Calculated properties

## WSnO4 (Pnna)
LDA results
computed bandgap energy: 1.50 eV
measured: band gap = 1.7 eV (α, orthorhombic)

## Sc4O (Pm-3m)
r2SCAN results
remark: without LO-TO splitting
highest-frequency Γ mode without LO–TO splitting: 322 cm⁻¹

## A15 V3Pt (Pm-3n), +0.8% biaxial strain in the (001) plane
PBEsol results
lowest zone-center optical phonon frequency (negative if imaginary): 89.74 cm⁻¹

## CdNi2Ga (P4/mmm)
PBEsol results
bulk resistivity × MFP, directional mean: 8.069 10⁻¹⁶ Ω m²
ρλ perpendicular to the c-axis: 7.668 10⁻¹⁶ Ω m²
product of resistivity and electron mean free path along the c direction: 9.012 10⁻¹⁶ Ω m²
Poisson's ratio (Hill): 0.348
longitudinal acoustic velocity (polycrystalline average): 4.779 km s⁻¹
vt (polycrystal): 2.309 km s⁻¹

## CaGe3S4 (Pm)
BEEF-vdW results
mh* (harmonic average over directions): 0.380 mₑ

## ZrCu3S4 (P-43m)
HSE06 results
remark: without LO-TO splitting
highest-frequency Γ mode without LO–TO splitting: 417 cm⁻¹

## HfTiPd2W2 (Imm2), under uniaxial strain of +2.25% in the [010] direction
mBEEF results
V/N: 16.8 Å³/atom

## In4As2NP (Cm), +1% uniaxial strain along [001]
MACE-MPA-0 (machine-learned potential) results
remark: without LO-TO splitting
highest-frequency Γ mode without LO–TO splitting: 430 cm⁻¹

## MgZrRu4 (F-43m), on the lattice of MgZrCo4
r2SCAN results
remark: without LO-TO splitting
highest-frequency Γ mode without LO–TO splitting: 445 cm⁻¹

## Ti3Pt2Al (P4/mmm)
PET-OMat-S (machine-learned potential) results
second-order elastic constant C44: 101.0 GPa
Poisson's ratio (Hill): 0.286
longitudinal acoustic velocity (polycrystalline average): 5.078 km s⁻¹
vt (polycrystal): 2.782 km s⁻¹
θD^el: 368.3 K

## BiTiO3 (R-3c)
PBEsol results
V/N: 11.9 Å³/atom

## alpha-Bi2SeO5
HISS+SOC results
computed bandgap energy: 4.24 eV

## SiGe3O8 (C2)
HSE06+BSE results
lowest direct exciton binding energy: 1.054 eV
refractive index at 589 nm including excitonic effects: 1.711

## Na2In4ICl5 (C2/m)
PBEsol results
orientationally averaged electronic relative permittivity εr,∞: 5.481
isotropically averaged refractive index n(λ → ∞): 2.341

## Ir2NiAgAl4 (Cmmm)
vdW-DF2 results
E_f: -0.60 eV per atom

## LaSH (P-6m2)
PET-OMat-S (machine-learned potential) results
V/N: 18.4 Å³/atom

## Rh2CuAl (P4/mmm)
PET-OMat-S (machine-learned potential) results
remark: without LO-TO splitting
highest-frequency Γ mode without LO–TO splitting: 298 cm⁻¹

## Cs2RbTlCl4 (I4/mmm), under uniaxial strain of +2% in the [001] direction
r²SCAN0 results
V/N: 39.4 Å³/atom

## Ta2N (P63/mmc)
PBEsol results
lowest zone-center optical phonon frequency (negative if imaginary): 38.26 cm⁻¹

## K3RbMg4Bi4 (I4mm)
SCAN results
computed bandgap energy: 0.57 eV

## KBiSSe (R3m)
mTASK results
electron effective mass m*: 0.30 mₑ

## Sc2Se3 (R-3)
PBEsol results
remark: doubtful
orientationally averaged electronic relative permittivity εr,∞: 10.34
isotropic average of the lattice thermal conductivity tensor at room temperature: 3.803 W/m-K
phonon thermal conductivity κph in the plane normal to c at room temperature: 4.120 W/m-K
phonon thermal conductivity along the c-axis at room temperature: 3.169 W/m-K
κl,avg (300 K, no isotope scattering): 3.849 W/m-K
isotropically averaged refractive index n(λ → ∞): 3.215

## Ga4AlSb3As2 (Imm2)
MACE-MPA-0 (machine-learned potential) results
lowest zone-center optical phonon frequency (negative if imaginary): 46.22 cm⁻¹

## Ag2B (P-3m1)
PET-OMat-S (machine-learned potential) results
second-order elastic constant C11: 146.9 GPa
second-order elastic constant C12: 150.2 GPa
second-order elastic constant C13: 68.69 GPa
second-order elastic constant C33: 157.8 GPa
second-order elastic constant C44: 20.17 GPa

## Sc2Ru3Ga (Cmmm)
r2SCAN results
E_f: -0.53 eV per atom

## Al4AsTe3 (I4/mmm)
LDA results
V/N: 22.4 Å³/atom

## AuInGe2O6 (R3)
SevenNet-0 (machine-learned potential) results
bulk modulus: 108 GPa

## YPdAs (P-6m2)
PET-OMat-S (machine-learned potential) results
bulk modulus: 95 GPa

## Hg3Se2Te (Imm2)
PET-MAD-S 1.6 (machine-learned potential) results
Voigt–Reuss–Hill shear modulus: 11.85 GPa
aggregate Young's modulus Y (VRH): 32.56 GPa
Poisson's ratio (Hill): 0.374
longitudinal acoustic velocity (polycrystalline average): 2.751 km s⁻¹
vt (polycrystal): 1.236 km s⁻¹
θD^el: 131.2 K

## TiNb3S8 (R3m)
HSE06+D3(BJ) results
V/N: 18.2 Å³/atom

## VAu5 (P4/mmm)
r²SCAN+rVV10 results
remark: not the ground state; doubtful
density of states within about 0.2 eV of the Fermi energy: 0.615 states/eV per atom

## BiSb3O8 (C2), +3% (001) biaxial strain
B3LYP results
computed bandgap energy: 3.94 eV